Simulation summary

With r2SCAN meta-GGA, we obtain for a dilute yttrium dopant on an aluminum site in rhombohedral Al8C3N4 in R-3m (remark: with a chemical potential of -0.39 eV for the replaced atom) an E_sol relative to the pure solute element of -0.13 eV. With r2SCAN meta-GGA, we obtain for an isolated Y solute atom in L10 NiPt (remark: it replaces Ni; with a chemical potential of -0.16 eV for the replaced atom) an E_sol relative to the pure solute element of -1.67 eV. Calculations on an isolated Sn solute atom in L10 FePt in P4/mmm with r2SCAN meta-GGA (remark: it replaces Fe; with a chemical potential of -0.43 eV for the replaced atom) yield an E_sol relative to the pure solute element of -0.39 eV. Calculations on an isolated W solute atom in laitakarite (Bi4Se3) with r2SCAN+rVV10 (remark: it replaces Bi; with a chemical potential of 0.0 eV for the replaced atom) yield an E_sol relative to the pure solute element of 1.90 eV. Calculations on an isolated P solute atom in 3R-CaSi2 in R-3m with r2SCAN meta-GGA (remark: it replaces Si; with a chemical potential of -0.07 eV for the replaced atom) yield an E_sol relative to the pure solute element of -0.33 eV. Calculations on an isolated Ba solute atom in ω-Hf with r2SCAN meta-GGA (remark: it replaces Hf) yield an E_sol relative to the pure solute element of 2.98 eV and a volume change ΔV of 11.1 Å³ per solute atom. Calculations on a dilute La solute on Mn's site in MnB4 in Pnnm with r2SCAN meta-GGA (remark: with a chemical potential of -1.18 eV for the replaced atom) yield an E_sol relative to the pure solute element of 9.61 eV. Calculations on a dilute Ir solute in C40 TaSi2 in P6222 with r2SCAN meta-GGA (remark: it replaces Ta; with a chemical potential of -1.38 eV for the replaced atom) yield an E_sol relative to the pure solute element of -0.02 eV.